Crystal; System; Method; Remark; Passivation energy gain relative to 2 free H atoms (positive = bound), for charge +2 both with and without the added atoms [eV]; Passivation energy gain relative to 2 free H atoms (positive = bound), for charge +1 both with and without the added atoms [eV]; Passivation energy gain relative to 2 free H atoms (positive = bound), for charge 0 both with and without the added atoms [eV]; Passivation energy gain relative to 2 free H atoms (positive = bound), for charge -1 both with and without the added atoms [eV]; Passivation energy gain relative to 2 free H atoms (positive = bound), for charge -2 both with and without the added atoms [eV]; Binding energy (positive if bound) relative to 2 free H atoms (Fermi level at mid-gap of monoclinic HfO2) [eV]
oxygen vacancy with 2 incorporated hydrogen atoms near the interface of monoclinic HfO2(001) on amorphous SiO2; 2.5 Å into the monoclinic HfO2 from interface 1; HISS; "one site in one model; not checked against measurements"; 5.90; 4.99; 5.60; 5.42; 5.86; 5.90